[RPBE] Ni (nickel) (Fm-3m, #225), Cu-vacancy complex (Cu_Ni–Vac_Ni), most stable configuration on the diffusion path: local magnetic moment on the solute atom = 0.0 Bohr magnetons, defect-induced magnetic moment change ΔM = -1.6 Bohr magnetons
[DFT (r2SCAN)] amorphous In-Ga-Zn oxide (In:Ga:Zn = 3:2:1), 11 non-hydroxyl O atoms (those within 4 Å of the defect) at interstitial H (charge +1; as a hydroxyl; nearest metals Ga at 2.4 Å, In at 2.6 Å, In at 2.9 Å, In at 2.9 Å and In at 3.1 Å) (remark: not checked against measurements; a learned potential made the glass; includes a lasting rearrangement of the glass; without the cell's charged background, about 0.2 eV higher per unit of positive charge): initial-state contribution to the mean oxygen 1s binding-energy shift from the same atoms in the absence of the defect = 0.10 eV
[ωB97M-V//ωB97X-D3(BJ)] electron-induced heterolytic cleavage SbCl2I → SbClI⁺ + Cl⁻ in the gas phase (remark: not checked against measurements): thermodynamic threshold energy at 0 K = 7.77 eV
[HSE06 + Boltzmann transport with a constant mean free path] SrPd2Ge2 (I4/mmm, #139), cell and coordinates from the r²SCAN meta-GGA (remark: the same calculation in r2SCAN missed its lab check): n_H(295 K) from the magnitude of the mean Hall coefficient = 14.8 ×10²² cm⁻³, Hall mobility at 295 K divided by the mean free path in nm = 0.374 cm² V⁻¹ s⁻¹
[r2SCAN with semicore states] amorphous In-Ga oxide (In:Ga = 1:5), O atom (bonded to 1 In and 2 Ga at 1.84 to 2.39 Å), defect-free, quenched sample 2 (remark: such values missed their lab check; a learned potential made the glass): ¹⁷O quadrupole coupling constant (C_Q) = 5.73 MHz
[r2SCAN+rVV10//rev-vdW-DF2] the reaction MoO(OH)Br2* → MoOBr2* + OH* on Si-terminated hexagonal MoSi2(10-11) (remark: the same calculation in rev-vdW-DF2 missed its lab check): forward barrier E_a,fwd, referenced to the adsorbed reactant = 0.53 eV
[HSE06-D3//r2SCAN+rVV10] atomic O adsorbed on InP(100)-(2×2), ending in P dimers with one H each, θ = 0.72 nm⁻² (remark: not checked against measurements; a bond of the surface opens): energy of adsorption, negative when adsorption is favorable = -5.18 eV, adsorption energy referenced to half a gas-phase O2 molecule = -2.47 eV
[RPBE//rev-vdW-DF2] the reaction TiNF3* → TiNF2* + F* on N/Ti-terminated TiN(100): forward barrier E_a,fwd, referenced to the adsorbed reactant = 1.33 eV
[DFT-PBEsol] Be and Ge co-doped wurtzite GaN (8.33% and 8.33% of cation sites, respectively), zero stress, one Ga40Be4Ge4N48 special quasirandom structure (SQS), single-domain (remark: not checked against measurements): C11 = 347 GPa, C12 = 125 GPa, C13 = 90 GPa, C33 = 377 GPa, C44 = 93 GPa
[PBEsol on r2SCAN geometries] WC (tungsten monocarbide) (P-6m2, #187), Co diffusion via vacancies, substitutional on the W site, paired with V_W (remark: not checked against measurements; activation energies built on it missed their lab check): migration barrier within the (001) plane = 3.58 eV, upper bound on the migration barrier for three-dimensional diffusion = 4.21 eV, energy of the highest solute–vacancy exchange transition state above the lowest-energy solute–vacancy pair = 2.62 eV
[r2SCAN+rVV10//rev-vdW-DF2] gaseous SnCl2 in the saturated vapor over solid SnCl2, chain structure, space group Pnma, 4 formula units per primitive cell (remark: the same calculation in rev-vdW-DF2 missed its lab check on differences between like compounds; melting and decomposition are ignored; the crystal's vibrations may need more k-points): mole fraction at the temperature giving a vapor pressure of 1 Torr = 0.72
[LAK on r2SCAN geometries] amorphous indium-gallium oxide (1:1 In:Ga), Ga atom (bonded to 4 O at 1.81 to 1.90 Å), defect-free quenched configuration #2 (remark: such values missed their lab check; a learned potential made the glass; the sign means little, as η is near 1): NQCC C_Q for Ga-71 = 26.7 MHz